wurtzite-stannite Cu2HgSiS4: calculated and measured properties

Density
- calculated, HSE06 hybrid DFT: 5.14 g/cm³
- calculated, r2SCAN meta-GGA: 5.23 g/cm³
- calculated, r2SCAN+rVV10: 5.3 g/cm³
- calculated, r2SCANh: 5.23 g/cm³
- calculated, HSE06+D3: 5.37 g/cm³
- lab: 5.2271 g/cm³ (orthorhombic, X-ray density)
- lab: 5.218 g/cm³ (wurtz-stannite, 300 K, X-ray)